First-principles data

Task: estimate the HSE06 on r²SCAN geometries result for an O atom (bonded to 4 In; 2.50 Å from the defect) at interstitial H (charge -1; as H on metal; nearest metals In at 2.0 Å, In at 2.1 Å, In at 2.3 Å, Zn at 2.8 Å and Ga at 3.4 Å) in amorphous In-Ga-Zn-O (In:Ga:Zn = 5:1:3) (remark: such values missed their lab check; a learned potential made the glass; usually not the lowest form at this charge).
Answer: quadrupole coupling C_Q of ¹⁷O -2.42 MHz

Task: estimate the ωB97M-V/C-PCM//B3LYP-D4 with no outer waters result for the reaction [TiCl5(H2O)]⁻ + Cl⁻ ⇌ [TiCl6]²⁻ + H2O in aqueous solution (remark: the same calculation in ωB97M-V/SMD missed its lab check).
Answer: log10 of the binding constant at 25 °C 1.2

Q: What does r²SCAN ΔSCF on r²SCAN+rVV10 geometries give for a surface Ru atom (bonded to 9 Ru, and to C of the adsorbate; level with the adsorbate-free surface's top heavy atom) beside intact adsorbed benzaldehyde on clean (0001) surface of ruthenium (at a coverage of 0.99/nm²) (remark: its lab check passed, but had no case like this)?
A: The core-level Ru 3d5/2 binding energy (from the Fermi level, calibrated to one measured line) is 279.68 eV, the core-level Ru 3d5/2 binding-energy shift (relative to the substrate's own line) is -0.31 eV, the initial-state part of the Ru 3d5/2 shift (relative to the substrate's own line) is -0.27 eV and the final-state (screening) part of the Ru 3d5/2 shift (relative to the substrate's own line) is -0.04 eV.

Task: estimate the HSE06 ΔSCF on r²SCAN geometries result for an O atom (neighbours Ga at 1.80 Å (which has 4 O), Zn at 1.92 Å (4 O), Zn at 1.94 Å (2 O); 2.68 Å from the defect) at an O vacancy (charge 0; the missing O was bonded to 1 Ga and 2 Zn; nearest metals Zn at 1.4 Å, Zn at 1.6 Å, Ga at 1.6 Å, Zn at 3.5 Å and Ga at 3.6 Å) in low-density amorphous InGaZnO4 (5.24 g/cm³) (remark: not checked against measurements; a learned potential made the glass).
Answer: core-level O 1s binding-energy shift (relative to its element's mean in the defect-free film) -0.09 eV

Q: What does ωB97M-V/SMD//B3LYP-D4 with no outer waters give for the aqueous conversion of [Ru(C2H5O7P2)(OH)(H2O)3]⁻ (octahedral, doublet, ligand bound by 2 phosphoryl O, protonated at alcohol O and phosphoryl O) to [Ru(C2H6O7P2)(OH)2(H2O)2]⁻ (octahedral, doublet, ligand bound by 2 phosphoryl O, protonated at alcohol O and phosphoryl O ×2) (balanced by liquid water; ligand, in any protonation state: 1-hydroxyethane-1,1-diphosphonate) (remark: not checked against measurements)?
A: The standard Gibbs energy change at 25 °C is 0.2 kJ/mol.

Q: What does HSE06 on r²SCAN geometries give for an extra Ca atom in amorphous silicon oxycarbide with 9% C and no H (mean over cells' lowest sites) (remark: not checked against measurements; the glass is a bond-switching model; a charge between them is left out, as it didn't stay on the guest)?
A: The transition level above valence band (+2/0) is 3.42 eV.

Q: What does ωB97X-D3(BJ) give for gaseous GeMe3(OH) (name: hydroxytrimethylgermane)?
A: The Hirshfeld charge on the Ge atom is 0.46 e, the least positive Hirshfeld charge on one methyl ligand is -0.09 e, the most positive Hirshfeld charge on one methyl ligand is -0.07 e and the Hirshfeld charge on the hydroxo ligand is -0.21 e.

Task: estimate the LC-ωPBE-D3(BJ)/SMD//B3LYP-D4 result for the reaction in which OH⁻ cleaves the Hf–N bond of Hf(OH)3-NHHf(OH)3, a model fragment of an oxidised hafnium nitride surface, in an aqueous medium (explicit solvation by 3 extra waters, 1 molar etchant, hydrolytic mechanism) (remark: this method missed its lab check; the metal has fewer neighbors than in many solids, so may react far more easily than its film; the metal may hold too few waters; ωB97M-V's barriers on metals are below measured ones; forms with a further bridge, which can be much lower, were left out).
Answer: Gibbs energy barrier at 25 °C (largest rise from the reactants or any minimum reached first) 48.1 kJ/mol and log10 of the Eyring rate per bond in s⁻¹ (25 °C, 1 mol/L of etchant) 4.4

Task: estimate the RPBE on rescaled r²SCAN geometries result for a free-standing 1.09 nm diameter [100] nanowire of NiSi (Pnma) (40 atoms per repeat, as Ni20Si20, 300 K, current along the wire) (remark: not checked against measurements; partly reconstructed from the ideal cut).
Answer: ballistic conductance 3.98 G₀, ballistic conductance per cross-sectional area 0.322 ×10¹⁵ S/m², ratio to the bulk's ballistic conductance per area 0.505 and ratio to the bulk's conductivity (at the same constant relaxation time) 0.210

Q: What does transition-state theory on ωB97M-V//r²SCAN+rVV10 give for the reaction GeH4 → GeH3* + H* on a-HfO2 with an OH site density of 6.7 sites/nm² (A = 1.19 nm², P = 10 Pa) (remark: r2SCAN+rVV10 missed its lab check on sticking probabilities; one patch of a glass that a learned potential made; the product can fall back, so it assumes a further step that takes 1 s; the product is barely a minimum; with estimated vibrations)?
A: The log10 of the net rate per site in s⁻¹, ignoring competing reactions (150 °C) is -24.6, the log10 of the net rate per site in s⁻¹, ignoring competing reactions (250 °C) is -22.5, the log10 of the net rate per site in s⁻¹, ignoring competing reactions (350 °C) is -21.1 and the log10 of the net rate per site in s⁻¹, ignoring competing reactions (450 °C) is -20.0.

Q: What does rev-vdW-DF2 give for SiF adlayer on the Mo(321) surface (in-plane cell area 1.11 nm²)?
A: The work function (11.7 per nm²) is 6.63 eV and the mean Bader charge per adsorbate (11.7 per nm²) is -0.14 e.

Q: What does HISS + transition-state theory with r²SCAN prefactors give for interstitial H in a non-crystalline In-Ga-Zn mixed oxide (In:Ga:Zn = 1:3:6 by moles of metal) (realization no. 3 of the 154-atom cell) (remark: a learned potential made the glass; the activation energy is too high, to judge by measurements)?
A: The log10 of the defect's diffusivity in cm²/s (at 400 °C, Fermi level at the conduction band minimum, with trapping at charge -1) is -11.6.

Task: estimate the PBEsol ΔSCF on r²SCAN+rVV10 geometries result for an F atom (bonded to 2 Al of the surface) of reacted XeF2 (split into Xe (with no bond to the surface) and 2 × F (on Al)) on Al2O3 (amorphous, 7.2 surface OH per nm²) (at a coverage of 0.90/nm²) (remark: not checked against measurements; one small patch, and a learned potential made the glass; the surface is metastable, as it has a lower form; other products may be lower).
Answer: core-level F 1s binding-energy shift (relative to F bonded to Xe in gaseous XeF2) -1.48 eV

Task: estimate the RPBE on r²SCAN geometries result for Ir on W's site in amorphous W2N (mean over sites) (remark: not checked against measurements; a learned potential made the glass; some hops end in hardly any well; sites were chosen for an easy hop of the host's atom).
Answer: barrier to hop into a neighbouring W vacancy 1.61 eV

Q: What does r²SCAN with HSE06 band edges give for C on S's site in zinc-blende CdS (F-43m) (in the growth that favours it most, with chemical potentials relative to the elements of 0 eV for C and -1.61 eV for S) (remark: not checked against measurements)?
A: The formation energy with Fermi level at valence band top (charge 0) is 4.97 eV, the formation energy with Fermi level at valence band top (charge -1) is 6.12 eV, the formation energy with Fermi level at valence band top (charge -2) is 8.18 eV and the formation energy with Fermi level in mid gap is 4.97 eV.

Task: estimate the B2GP-PLYP-D3(BJ)//ωB97X-D3(BJ) result for the gas-phase dissociative electron attachment e⁻ + BuPO3H2 → CH3CH2CH2CH2PO2OH + H⁻ (parent molecule: butylphosphonic acid) (remark: not checked against measurements).
Answer: thermochemical threshold energy at 0 K 4.27 eV

Task: estimate the r²SCAN + SOC + Boltzmann transport with a constant mean free path result for orthorhombic La3Pd4Ge4 (Immm) (structure optimized with r2SCAN, axes chosen so that c > b > a) (remark: the same calculation in r2SCAN missed its lab check; so anisotropic that a polycrystal's value can lie far from the mean).
Answer: apparent carrier density from the size of the mean Hall coefficient at 295 K 3.02 ×10²² cm⁻³ and Hall mobility at 295 K per nm of mean free path 1.16 cm²/(V s)

Q: What does PBEsol on rescaled r²SCAN geometries give for a self-supporting film (orientation (110), thickness 0.91 nm) of tetragonal molybdenum disilicide (MoSi2) (I4/mmm) (4 monolayers, 300 K, transport along [1-10]) (remark: not checked against measurements)?
A: The ballistic conductance per width is 5.91 G₀/nm, the ballistic conductance per cross-sectional area is 0.507 ×10¹⁵ S/m², the ratio to the bulk's ballistic conductance per area is 4.17 and the ratio to the bulk's conductivity (at the same constant relaxation time) is 3.43.

Task: estimate the scalar-relativistic ωB97M-V result for an isolated pair of neutral W and Ir atoms (lowest electronic state found, head-on collision, by centre-of-mass energy) (remark: not checked against measurements).
Answer: distance of closest approach (at 300 eV) 0.990 Å, distance of closest approach (at 1000 eV) 0.765 Å and distance of closest approach (at 3000 eV) 0.582 Å

Task: estimate the HSE06 on r²SCAN+rVV10 geometries result for wurtzite-type AlN with lanthanum substituted on 8.33% of the cation sites ((0001) film, equibiaxial strain -1%, one SQS realization (Al44La4N48), lowest unconstrained path found for polarization switching in 48 f.u.) (remark: not checked against measurements).
Answer: switching barrier 50.5 meV per formula unit

Q: What does TASK on r²SCAN+rVV10 geometries give for a polar o-phase (Pca21) Hf0.5Zr0.5O2 (001) layer between two grounded Si-terminated CoSi2 (001) contacts (8 cation planes thick, ordered alloy, fluorite-type CoSi2 strained to fit the film, abrupt single-domain model, polarization counted from cubic fluorite, with 1 O removed for each outermost cation at its top interface, polarized away from the top interface) (remark: not checked against measurements; the electrode is strained by up to 5.1%)?
A: The shift of the top interface's electron barrier from the stoichiometric interface's is -0.02 eV.

Q: What does r²SCAN+rVV10 give for vacancy-compensated Ga-doped Pca2₁ Hf0.5Zr0.5O2, Ga on 6.25% of cation sites and vacancies on 1.56% of O sites ((111) film, -1% biaxial strain, one Hf15Zr15Ga2O63 SQS)?
A: The effective coordination number of O is 3.3 and the mean bond length of O is 2.115 Å.

Q: What does HSE06 on r²SCAN+rVV10 geometries give for vacancy-compensated Al-doped Pca2₁ Hf0.5Zr0.5O2, Al on 6.25% of cation sites and vacancies on 1.56% of O sites (film orientation (111), biaxial strain -1%, one Hf15Zr15Al2O63 SQS, switching path: uniform, via tetragonal) (remark: not checked against measurements; the tetragonal structure is distorted)?
A: The switching barrier is 34.3 meV per formula unit.

Q: What does unimolecular rate theory on r²SCAN-D4//PBE0-D3(BJ) give for gaseous Ni(EtCp)2 (10 Pa in N2 carrier gas at 100 Pa) (remark: the same calculation in ωB97M-V missed its lab check on main-group rates)?
A: The log10 of an upper bound on the total one-step unimolecular decomposition rate in s⁻¹ (100 °C) is -16.1, the log10 of an upper bound on the total one-step unimolecular decomposition rate in s⁻¹ (200 °C) is -8.5, the log10 of an upper bound on the total one-step unimolecular decomposition rate in s⁻¹ (300 °C) is -4.0, the log10 of an upper bound on the total one-step unimolecular decomposition rate in s⁻¹ (400 °C) is -0.8 and the temperature at which an upper bound on the total one-step unimolecular decomposition rate reaches 0.01 s⁻¹ is 360 °C.

Task: estimate the RPBE//rev-vdW-DF2 result for Rh(CH2CHCH2)3* on Rh(111) (remark: the same calculation in rev-vdW-DF2 missed its lab check).
Answer: adsorption energy (negative if bound) 0.18 eV and formation energy (against Rh(s), CH4(g) and H2(g)) 11.68 eV

Task: estimate the optB88-vdW//rev-vdW-DF2 result for the SiF(ads) layer on C49-TiSi2(021) (Si-term., a < c < b) (in-plane cell area 1.36 nm²) (remark: not checked against measurements; at best metastable in rev-vdW-DF2).
Answer: mean formation energy per adsorbate (13.3 per nm², against HF(g), SiH4(g) and H2(g)) -1.08 eV

Q: What does harmonic transition-state theory on rev-vdW-DF2 give for the surface reaction HCOOH_ads → COOH_ads + H_ads on Ir(111) with 11.6 × 10¹⁴ cm⁻² of preadsorbed F (in-plane cell area 1.03 nm²) (remark: this method missed its lab check on clean surfaces' barriers; any barrier to entering the layer is left out)?
A: The log10 of the reaction probability per collision from the gas (300 °C, if the layer doesn't block it) is 0.0.

Q: What does optB88-vdW//PBE0-D3(BJ) give for the gas-phase reaction WI3 → WI2 + I (remark: not checked against measurements)?
A: The reaction enthalpy at 298 K is 305.6 kJ/mol.

Q: What does LAK on r²SCAN geometries give for an In atom (bonded to 6 O; to 4 O without the defect; 3.99 Å from the defect) at interstitial H (charge -1; as H on metal; nearest metals Zn at 1.7 Å, Zn at 1.7 Å, Zn at 2.6 Å, Zn at 2.6 Å and Zn at 2.7 Å) in amorphous In-Zn oxide (In:Zn = 1:3) (remark: such values missed their lab check, which had only other elements; a learned potential made the glass; usually not the lowest form at this charge; the sign means little, as η is near 1)?
A: The quadrupole coupling C_Q of ¹¹⁵In is -182 MHz.

Q: What does r²SCAN+rVV10 give for the removal of one surface atom as TiF2(g) on TiN(111), with a full layer of O in the places of the next N, after adsorbing 6.5 F per nm² (surface area of 0.93 nm² per cell) (remark: not checked against measurements; a rebuilt layer, which a real surface needn't reach; an upper bound)?
A: The removal energy (at the easiest site found, with any ligands taken from the surface) is 5.65 eV.

Task: estimate the DFT (r2SCAN) result for an O atom (bonded to 3 In and 1 Zn; 3.68 Å from the defect) (the lower in coupling of 2 such) at interstitial H (charge -1; as a hydroxyl; nearest metals Zn at 2.3 Å, In at 2.4 Å, In at 2.7 Å, In at 2.8 Å and In at 3.0 Å) in amorphous In-Ga-Zn oxide (In:Ga:Zn = 3:1:2) (remark: such values missed their lab check; a learned potential made the glass; metals trap two of the electrons, and in HSE06 such forms are almost never as stable as charge +1; includes a lasting rearrangement of the glass).
Answer: quadrupole coupling C_Q of ¹⁷O -2.71 MHz and field-gradient asymmetry η 0.80

Q: What does ωB97X-D3(BJ) give for gaseous Ni(CO)(PF3)⁻ (doublet, anion of: carbonyl(trifluorophosphine)nickel)?
A: The zero-point energy is 0.447 eV, the lowest harmonic wavenumber is 17 cm-1 and the highest harmonic wavenumber is 1951 cm-1.